First-principles data

- RbAu3Te2 (space group P-3m1): PBEsol+D3(BJ) (remark: doubtful: it relaxed to a cell whose proportions differ from the given one's by over 8%) mean electron mass 0.20 electron masses